First-principles data

Within r2SCAN, an O atom (bonded to 1 Ga and 2 Zn at 1.83 to 1.93 Å) in amorphous Ga-Zn oxide (Ga:Zn = 2:1) (defect-free, quenched sample 2) (remark: such values missed their lab check; a learned potential made the glass) is found to have an electric quadrupole coupling constant C_Q of the O-17 nucleus of 5.78 MHz and a η$_Q$ of 0.36.

The etch step (*O)2SiF2 + HF(g) + H2O(g) → (*O)SiF3 + *OH + H2O(g) (HF breaking the Si-O back bond, with H2O as the proton's relay; once the site has reacted with 1 HF) on amorphous SiO2 with 4.1 OH per nm² (at a site where one Si atom starts bonded to F at 1.57, F at 1.58, O at 1.59, O at 1.61 Å, 1.45 nm² cell) was studied in RPBE//r²SCAN+rVV10 (remark: r2SCAN+rVV10 missed its lab check on barriers; one patch of a glass that a learned potential made; one site of one small amorphous model; the surface is metastable, as it has a lower form), where its ΔE‡ relative to the adsorbed state equals 0.78 eV, its relative energy of the transition state, with the separated reactants as zero equals 0.00 eV, its transition-state energy relative to the adsorbed products equals 0.54 eV and its effective activation energy E$_a$,eff (largest uphill climb from any state to a later one, desorption included) equals 0.93 eV.

An O atom (bonded to 1 In, 1 Ga and 1 Zn; 3.97 Å from the defect) at interstitial H (charge -1; as a hydroxyl; nearest metals Zn at 2.6 Å, In at 2.7 Å, In at 2.7 Å, In at 2.7 Å and In at 2.9 Å) in melt-quenched amorphous InGaZnO$_4$ (quench rate 270 K/ps) was studied in LAK on r²SCAN geometries (remark: such values missed their lab check; a learned potential made the glass; it may ionize in a larger cell; metals trap two of the electrons, and in HSE06 such forms are almost never as stable as charge +1), where its electric quadrupole coupling constant C_Q of the O-17 nucleus equals -4.71 MHz.

Within ωB97M-V//ωB97X-D3(BJ), the gas-phase dissociation SiEtCl3⁺ → SiEtCl2 + Cl⁺ (remark: not checked against measurements) is found to have a 0 K dissociation energy of 7.74 eV.

Within rev-vdW-DF2//r²SCAN+rVV10, the etch step (*N)2(*NH)Si(NH2) + HF(g) + HF(g) → (*N)(*NH)SiF(NH2) + *NH + HF(g) (HF breaking the Si-N back bond (to *N), with a second HF as the proton's relay) on amorphous Si3N4 with 4.3 NH2 and 4.3 NH per nm² (at the Si that starts bonded to N at 1.71, N at 1.71, N at 1.81 and N at 1.85 Å, whose 1.81 Å bond breaks, 1.16 nm² cell) (remark: r2SCAN+rVV10 missed its lab check on barriers; a higher saddle may lie on the way; a lower adsorbed state, with the proton already passed, may exist; a proton is already shared or passed in the adsorbed state; its edge-sharing tetrahedra may be unusually reactive; one patch of a glass that a learned potential made; one site of one small amorphous model; the surface is metastable, as it has a lower form) is found to have an intrinsic activation barrier (referenced to the adsorbed reactants) of 1.51 eV.

Ir self-diffusion along the Σ5 (001) twist grain boundary in fcc Ir was studied in r2SCAN (remark: this method missed its lab check), where its total activation energy for diffusion along [310] equals 2.27 eV and its total activation energy for diffusion along [$\bar{1}$30] equals 2.27 eV.

Within rev-vdW-DF2, N(CH$_3$)$_2$/C54-TiSi$_2$(131) (Si/Ti-terminated, axis convention a < b < c) is found to have a minimum bond length from adsorbed-species nitrogen to surface titanium of 1.92 Å, a longest intra-adsorbate C-H bond length of 1.11 Å and a longest intra-adsorbate C-N bond length of 1.46 Å.

Within r²SCAN+rVV10 with PBEsol's Born charges and ε∞, a rutile (001) TiO$_2$/SnO$_2$ SL (3 and 3 cation planes in turn, stress-free, space group Amm2, the ideal rutile cell's axes a ≤ b, single domain at 0 K and fixed strain) (remark: this method missed its lab check; the cell is polar, so this may be a frozen ferroelectric's response; undoped rutile TiO2 comes out much too soft) is found to have a dielectric constant perpendicular to the layers from a finite difference between ±1 MV/cm of 24.7, a ΔP$_⊥$ at an out-of-plane field of 1 MV/cm of 2.10 μC/cm² and a volumetric energy density on charging to 1 MV cm⁻¹ perpendicular to the layer planes of 1.05 J/cm³.

Within CCSD(T)//ωB97X-D3(BJ), the gas-phase ion-pair formation e⁻ + WO(OMe)2 → W(OMe)2⁺ + O⁻ + e⁻ (remark: not checked against measurements) is found to have a 0 K thermochemical threshold energy of 12.60 eV.

H on P's site in zinc-blende InP (F-43m) was studied in DD-RSH-CAM, where its r$_{min}$(H–In), charge state q = +2 equals 2.07 Å, its off-centre displacement of the H atom at charge +2 equals 0.86 Å, its r$_{min}$(H–In), charge state q = 0 equals 1.94 Å and its off-centre displacement of the H atom at charge 0 equals 1.36 Å.

Within r²SCAN + transition-state theory with a kT/h prefactor, an O vacancy near the interface of amorphous Al2O3 on bixbyite In2O3(001) (4.7 Å into the bixbyite In2O3 from interface 1, total charge +1, reaction: H in the O vacancy → the vacancy + H on a nearby anion) (remark: one path at one site in one model; not checked against measurements) is found to have an order of magnitude, log10(k/s⁻¹), of the forward rate with zero-point vibrational energy correction at 125 °C of -6.5, an order of magnitude, log10(k/s⁻¹), of the forward rate with zero-point vibrational energy correction at 400 °C of 1.6, a log10 of the reverse-reaction rate per second with zero-point vibrational energy correction, 125 °C of 5.2 and a log10 of the reverse-reaction rate per second with zero-point vibrational energy correction, 400 °C of 8.6.

an interstitial O$_2$ molecule in a-InGaO with In:Ga = 3:1 (at a site beside a void where it rests at charge 0 as a triplet O2 molecule, with O bonded to no metal, and O bonded to In at 2.49 Å, Fermi level at the conduction band minimum, against O2 gas) was studied in r2SCAN (remark: a learned potential made the glass; not checked against measurements, and a related check on crystals missed; without dispersion; one site in one model; in a larger cell the conduction band may take its electrons), where its ΔE$_f$ (charge -1) equals 0.65 eV.